Simulation summary

PBEsol run on orthorhombic MgTe3Zn2 [Imm2] finished: volume = 29.7 Å³ per atom
BEEF-vdW run on cubic Rn [Fm-3m], initial structure: fcc finished: volume = 80.3 Å³ per atom